Calculated properties

We ran HSE06 hybrid DFT on a neutral Rb self-interstitial in PtRb3H5 (P4/mbm) (36-atom cell, from the pure elements) (remark: doubtful: it includes the strain energy of another functional's geometry) and found that its E_f is 2.10 eV.
When a neutral Mg monovacancy in Y2MgGeO6 (R-3) (40-atom cell, from the pure elements) is calculated with DFT (PBEsol), the E_f is 8.50 eV.
When a neutral O monovacancy (site 1 of 4) in monazite-type anhydrous calcium sulfate (P21/c) (24-atom cell, from the pure elements) is calculated with r2SCAN+rVV10, the E_f is 3.38 eV.
When a neutral Ni vacancy (6-fold site) in V6Ni7 (R-3m) (52-atom cell, Ni-rich) is calculated with r2SCAN meta-GGA, the E_f is 1.88 eV.
We ran r2SCAN meta-GGA on a neutral Ge-on-Si antisite (next to 3 Ge and 1 Si) in Ge3Si5 (I-42m) (64-atom cell, Ge-rich) and found that its E_f is 0.02 eV.
When a neutral H interstitial in Ti3Ni4Ge2Si2 (C2/m) (33-atom cell, from the pure elements) is calculated with DFT (PBEsol), the E_f is 0.57 eV.
We ran r2SCAN meta-GGA on a neutral In monovacancy (site 3 of 4) in ordered In0.8Al0.2P0.2Sb0.8 (Cm) (30-atom cell, from the pure elements) (remark: doubtful) and found that its E_f is 2.64 eV.
We ran HSE06 hybrid DFT on a neutral In-on-Zn antisite in La2ZnIn (P4/mmm) (32-atom cell, from the pure elements) (remark: doubtful: it includes the strain energy of another functional's geometry) and found that its E_f is -0.50 eV.
We ran OFR2 on a neutral In monovacancy (site 3 of 4) in In6N5As (Cm) (36-atom cell, from the pure elements) (remark: doubtful: it includes the strain energy of another functional's geometry) and found that its E_f is 2.13 eV.
When a neutral H interstitial in Rb2KCoH6 (Fm-3m) (40-atom cell, from the pure elements) is calculated with PET-OMat-S (machine-learned potential), the E_f is 0.62 eV.
When a neutral P monovacancy (site 2 of 4) in ordered InP0.5As0.5 (Cm) (32-atom cell, from the pure elements) is calculated with N12 (remark: doubtful: it includes the strain energy of another functional's geometry), the E_f is 2.58 eV.
When a neutral Se vacancy (site 2 of 4) in MoVPt2Se8 (P2) (24-atom cell, from the pure elements) is calculated with r2SCAN+rVV10, the E_f is 1.44 eV.
When a neutral Y monovacancy in Pt2YMg (Fm-3m) (32-atom cell, from the pure elements) is calculated with PET-MAD-S 1.6 (machine-learned potential), the E_f is 3.57 eV.
We ran optB88-vdW on a neutral Te monovacancy (next to 6 Sb) in silver antimony ditelluride (AgSbTe2) (P-3m1) (36-atom cell, from the pure elements) (remark: doubtful: it includes the strain energy of another functional's geometry) and found that its E_f is -0.12 eV.
When a neutral H interstitial in MgIn4Ga4 (I4/mmm) (27-atom cell, from the pure elements) is calculated with HSE06 hybrid DFT (remark: doubtful: it includes the strain energy of another functional's geometry), the E_f is 1.27 eV.
We ran PET-OMAD-S (machine-learned potential) on a neutral Rh monovacancy in Al3Rh (P42/mnm) (32-atom cell, Rh-rich) and found that its E_f is 2.67 eV.
We ran DFT (PBEsol) on a neutral Co-on-Al antisite defect in AlCo2Mn (P4/mmm) (32-atom cell, from the pure elements) and found that its E_f is 1.80 eV.
When a neutral Ag-on-Ni antisite (site 3 of 3) in La2Ni4AgP3 (P-4m2) (30-atom cell, from the pure elements) is calculated with WC (remark: doubtful: it includes the strain energy of another functional's geometry), the E_f is 1.32 eV.
We ran MS-B86bl on a neutral Sb-on-P antisite in InAlPSb (P3m1) (36-atom cell, from the pure elements) (remark: doubtful: it includes the strain energy of another functional's geometry) and found that its E_f is 0.32 eV.
When a neutral C interstitial defect in Cr5B2Ge (I4/mcm) (32-atom cell, from the pure elements) is calculated with HSE06 hybrid DFT (remark: doubtful: it includes the strain energy of another functional's geometry), the E_f is 1.48 eV.
We ran DFT (PBEsol) on a neutral Ga vacancy (site 1 of 2) in YGa6Al (P4/mmm) (64-atom cell, from the pure elements) and found that its E_f is 0.85 eV.
When a neutral Ti monovacancy in AlTi2HfN (Cmcm) (30-atom cell, from the pure elements) is calculated with r2SCAN meta-GGA, the E_f is 3.51 eV.
When a neutral Sc monovacancy (site 2 of 4) in ScYN2 (Pmm2) (32-atom cell, from the pure elements) is calculated with mBEEF (remark: doubtful: it includes the strain energy of another functional's geometry), the E_f is 9.27 eV.
When a neutral He interstitial in Ba5LaO6 (C2/m) (36-atom cell, from the pure elements) is calculated with DFT (PBEsol), the E_f is 0.99 eV.